DFT results

r2SCAN meta-GGA gives Hf-substituted R3m InGaZnO4 (Ga-site fraction 4%, dopant density 4.9×10²⁰ cm⁻³) (ordered uncharged dopants in a crystal with separate gallium and zinc layers, r2SCAN-optimized lattice of the undoped material, spin-orbit effects ignored) (remark: not checked against measurements) a Fermi level above the conduction band edge (undoped host with as many electrons in jellium) of 0.789 eV.

rev-vdW-DF2 predicts that a 2-atom Cu cluster on bare hexagonal La2O3(0001) (most favorable adsorption geometry found, cluster unreacted with the surface) (remark: the same calculation in r2SCAN+rVV10 missed its lab check) has a binding energy per atom against isolated adatoms (positive if bound) of 0.86 eV, an energy to detach one atom as an isolated adatom of 1.71 eV, an energy per atom relative to the bulk metal of 1.66 eV and a binding energy per atom against free atoms (positive if bound) of 1.94 eV.

ωB97M-V//ωB97X-D3(BJ) predicts that the gas-phase dissociative ionization e⁻ + Cu(OtBu) → Cu + OtBu⁺ (rearranged) + 2 e⁻ (remark: not checked against measurements) has a thermochemical threshold energy at 0 K of 8.47 eV.

r2SCAN+rVV10 gives an In atom (bonded to 3 C, and to O of the surface) of intact adsorbed InMe3 on Mo(110) with one threefold-site O atom per two top-layer Mo atoms (2×1 periodicity) (areal coverage of 0.89 per square nanometer) (remark: at best metastable, as a reacted form is lower) a shortest bond length In-C of 2.16 Å, a longest bond length In-C of 2.22 Å, a bond length In-O (to the surface) of 2.40 Å and a height above the adsorbate-free surface's top heavy atom of 2.3 Å.

B3LYP-D4/C-PCM with no outer waters predicts that the RuF2(OH)3(H2O)²⁻ ion in water solution (octahedral, one unpaired electron) has a highest harmonic wavenumber of 3808 cm-1.

DFT-LDA predicts that α-PbO2-type TiO2 co-doped with 1 Al on Ti sites and 1 Cl on O sites in 8 formula units (minimum-energy configuration among those examined, at zero applied stress) (remark: the same calculation in r2SCAN+rVV10 missed its lab check; these methods wrongly put other TiO2 phases below rutile; the α-PbO2-type cell's phonons weren't tested) has an energy relative to the rutile phase of -12.7 meV per formula unit.

HISS + transition-state theory with r2SCAN prefactors predicts that O vacancy in amorphous In–Ga–O with a cation ratio In:Ga of 3:1 (180-atom model no. 6) (remark: a learned potential made the glass; not checked against measurements; corrected for the glass's own relaxation) has a log10 of the defect's diffusivity in cm²/s (charge +2, at 100 °C) of -18.9, a log10 of the defect's diffusivity in cm²/s (charge +2, at 200 °C) of -15.1, a log10 of the defect's diffusivity in cm²/s (charge +2, at 300 °C) of -12.7 and a log10 of the defect's diffusivity in cm²/s (charge +2, at 400 °C) of -11.0.

rev-vdW-DF2//r2SCAN+rVV10 predicts that bare Al(110) following oxygen adsorption, 8.9 × 10¹⁴ cm⁻² O added (0.90 nm² surface cell) (remark: a rebuilt layer, which a real surface needn't reach; r2SCAN+rVV10 missed its lab check on level shifts) has a work function of 4.34 eV and a change in work function from the unmodified surface of 0.08 eV.

vdW-DF2 gives SiH3(NEt2) adsorbed on bare Ru(0001) (coverage 0.99 per nm², reacted: split into SiC4H10N (on Ru) and 3 × H (on Ru), 2 Si-H and 1 C-H bonds opened) (remark: the same calculation in r2SCAN+rVV10 missed its lab check) a reactive adsorption energy from the gas (negative if exothermic) of -1.64 eV.

HSE06 hybrid DFT predicts that Cu on Y's site in cubic Y2O3 (Ia-3) (on the 8a site with 6 O neighbours at a mean 2.28 Å) (remark: less sure for a partly filled d or f shell; a charge may not be stable; the carriers may be the host's own; the host's gap may be too narrow; this method missed its lab check) has a transition level above valence band (+2/+1) of 0.45 eV and a transition level below conduction band (+2/+1) of 5.20 eV.

RPBE//r2SCAN+rVV10 gives the reaction SiH4(g) + Cl* → SiH3* + HCl(g) (exchange with a surface group; the two bonds swap partners) at a surface Ge atom next to Si on chlorine-passivated silicon (001) surface with 2×1 periodicity (2.36 nm² surface cell) (remark: not checked against measurements; includes a rearrangement after desorption; other bonds change too) a desorption energy of the gaseous product of -0.89 eV.

RPBE//rev-vdW-DF2 predicts that MoOCl3 on Si-terminated Mo5Si3(110) (remark: the same calculation in rev-vdW-DF2 missed its lab check on binding energies; a bond is so stretched that an adsorbate may be little more than its pieces) has a harmonic free energy of adsorption at 10 Pa (200 °C) of -0.05 eV, a harmonic free energy of adsorption at 10 Pa (300 °C) of 0.26 eV and a harmonic free energy of adsorption at 10 Pa (400 °C) of 0.58 eV.